compound & symmetry & functional & E$_{f}$ [eV/atom] \\
\hline
H1 K3 Mo1 O1 S4 & #31 & r2SCAN+rVV10 & -1.3 \\
Ba3 Ca1 Np2 O9 & #12 & r2SCAN & -3.3 \\
Ga1 Ge1 Mo6 & #200 & r2SCAN & -0.2 \\
Ce1 La3 S8 Tl4 & #166 & r2SCAN+rVV10 & -1.7 \\
Rh4 Ru1 V4 & #139 & r2SCAN & -0.3 \\
Fr2RbHgF6 & Fm-3m & r2SCAN & -2.3 \\
ZrTiI6 & C2/m & r2SCAN+U+rVV10 & -1.1 \\
Br6 Cu1 Mn1 Tl1 & #149 & r2SCAN+U+rVV10 & -0.7 \\